DFT results

Within LAK, Sr4IrRu in P4/mmm (remark: doubtful: it includes the strain energy of another functional's geometry) is found to have a Sr2Ir–Sr2Ru mixing energy (Fm-3m endmembers as reference) of -7.979 meV/atom.